Calculated properties

dissociation of SiCl<sub>4</sub>* into SiCl<sub>3</sub>* and Cl* on the Si-terminated NiSi<sub>2</sub>(111) surface precovered with 13.0 Si atoms/nm², lateral cell area: 1.15 nm² by rev-vdW-DF2 (remark: not checked against measurements; the surface itself rearranges) -> reaction energy for separately adsorbed reactants and products -0.99 eV
hydroxylated (101) face of α-cristobalite (SiO<sub>2</sub>) bearing 4.9 Q³ silanols per nm², etch step (*CH2)Si(CH3)3 + HF(g) → *CH3 + SiF(CH3)3(g) (HF breaking the last Si-C back bond), 1.63 nm² slab model by HSE06-D3(BJ)//r²SCAN+rVV10 with a CCSD(T) cluster correction (remark: not checked against measurements) -> adsorption energy ΔE<sub>ads</sub> of the unreacted species (more negative = more strongly bound) -0.61 eV, E<sub>rxn</sub> (non-interacting products minus non-interacting reactants) -1.17 eV, E(adsorbed products) − E(separated reactants) -1.82 eV, desorption energy of the gas-phase product 0.65 eV
SiH<sub>4</sub>* decomposition to SiH<sub>3</sub>* and H* on the (10-15) face of ruthenium carrying 1.8 acetylacetonate groups per square nanometer, 1.69 nm² cell, acac: acetylacetonate by rev-vdW-DF2 (remark: this method missed its lab check on clean surfaces' barriers; an adsorbed state may be short-lived; it may split as it lands) -> reaction barrier measured from the adsorbed reactant 0.00 eV
amorphous Ga-Zn oxide (Ga:Zn = 2:1), O atom (bonded to 2 Ga and 1 Zn; 3.44 Å from the defect) at interstitial H (charge +1; as a hydroxyl; nearest metals Ga at 2.3 Å, Ga at 2.6 Å, Ga at 2.7 Å, Ga at 3.1 Å and Ga at 3.3 Å) by r2SCAN (remark: not checked against measurements; a learned potential made the glass; includes a lasting rearrangement of the glass; without the cell's charged background, about 0.2 eV higher per unit of positive charge; with the core hole its sign may differ) -> O 1s binding energy shift in the initial-state approximation, relative to the O mean in the pristine film 0.28 eV, initial-state contribution to the O 1s binding energy shift, referenced to the same atom with no defect present 0.08 eV
V_Si near the SiO<sub>2</sub>/Si<sub>0.75</sub>Ge<sub>0.25</sub>(110) interface (Si<sub>0.75</sub>Ge<sub>0.25</sub> pseudomorphic to Si), z = 8.7 Å into Si<sub>0.75</sub>Ge<sub>0.25</sub>, with z = 0 at interface 1, site surrounded by 3 Ge and 1 Si nearest neighbours by HSE06 (remark: one site in one model; this method missed its lab check) -> a<sub>iso</sub> (29Si, atom with the most spin, q = -3) -516.9 MHz
perovskite CaTiO<sub>3</sub>:Nd,Al (1 Nd_Ca + 1 Al_Ti per 8 f.u.), single quasirandom supercell with P1 symmetry at zero stress by r²SCAN+rVV10 (remark: not checked against measurements; 4f levels left out) -> oxygen character of the valence-band-edge states 0.95, Ti contribution to the conduction band minimum 0.94, O contribution to the conduction band minimum 0.05
HMe-amd adsorbed on Al/Cu-terminated θ-CuAl2(101), HMe-amd: N,N'-dimethylacetamidine by detailed balance with unit sticking on optB88-vdW//rev-vdW-DF2 (remark: the same calculation in rev-vdW-DF2 missed its lab check on binding energies) -> log10 of the desorption rate constant in s⁻¹ at 200 °C 2.3, log10 of the desorption rate constant in s⁻¹ at 300 °C 4.9, log10 of the desorption rate constant in s⁻¹ at 400 °C 6.8
solution-phase oxidation by HO<sub>2</sub>⁻ of the Ge–Si linkage in Ge(SiH<sub>3</sub>)F<sub>2</sub>–SiH<sub>3</sub> (a cluster mimicking SiGe, with water as solvent), 3 additional explicit water molecules, 1 M etchant, stepwise oxidation by PBE0-D3(BJ)/SMD//B3LYP-D4 (remark: this method missed its lab check; rough, as its top isn't a saddle; ωB97M-V's barriers for Ge and SiGe are far above those from measured etch rates) -> maximum Gibbs energy rise from the reactants or any on- or off-path minimum to a later transition state at 25 °C 57.7 kJ/mol, log₁₀(k<sub>TST</sub>/s⁻¹) per bond (25 °C, [etchant] = 1 M) 2.7